Calculated properties

Task: estimate the r2SCAN result for ordered Zr0.5Ti0.5Ge in P2/m, no. 10.
Answer: average distance from the Zr site to its 12 nearest neighbors 3.007 Å

Task: estimate the PBEsol result for WZr3Si3Ge in Pm, no. 6.
Answer: average distance from the Zr site to its 12 nearest neighbors 2.986 Å